compound  symmetry  theory  V/N [A^3/atom]
Hf2GeAs3  P-4m2  PET-MAD-S 1.6 (machine-learned potential)  19